cubic ZrAl3; r2SCAN; ρ 4.19 g/cc; formation energy ΔE_cp relative to the most competing phases 24 meV atom⁻¹; cohesive energy (E_coh) 4.62 eV per atom; N(E_F) 0.42 per eV per atom; vs measured: ZrAl3 (tetragonal, I4/mmm): density = 4.1 g/cm³
Np3Ir4Ge4 in Immm; r2SCAN; ρ 14.50 g/cc; formation energy ΔE_cp relative to the most competing phases 91 meV atom⁻¹; cohesive energy (E_coh) 5.88 eV per atom; N(E_F) 0.65 per eV per atom
PmIr2P2 in #129; r2SCAN; ρ 11.95 g/cc; formation energy ΔE_cp relative to the most competing phases -59 meV atom⁻¹; N(E_F) 0.29 per eV per atom
K2PdO2 in #71; PBE; ρ 4.26 g/cc; formation energy ΔE_cp relative to the most competing phases -31 meV atom⁻¹; cohesive energy (E_coh) 3.36 eV per atom; vs measured: density = 4.44 g/cm³ (X-ray density, X-ray diffraction)